InGaZnO4 in the amorphous phase, O atom (bonded to 2 In, 1 Ga and 1 Zn; 3.03 Å from the defect) at an O vacancy (charge +2; the missing O was bonded to 1 Ga and 2 Zn; nearest metals Zn at 2.6 Å, Zn at 2.8 Å, Zn at 2.9 Å, Ga at 2.9 Å and Ga at 3.5 Å) / r2SCAN (remark: not checked against measurements; a learned potential made the glass; without the cell's charged background, about 0.2 eV higher per unit of positive charge; with the core hole its sign may differ) / initial-state O 1s binding energy relative to the average for oxygen in the defect-free film: 0.19 eV / O 1s binding energy shift without final-state effects, relative to the same atom in the absence of the defect: 0.07 eV